First-principles data

Formula & Space group & Theory & Remark & Energy of mixing from GaAlSb2 and GaAlAs2 in the R3m structure [meV/atom] \\
\hline
ordered Ga$_{0.5}$Al$_{0.5}$Sb$_{0.5}$As$_{0.5}$ & R3m & GGA-PBE & doubtful: the cell and its end members may not have kept one structure & 22.10 \\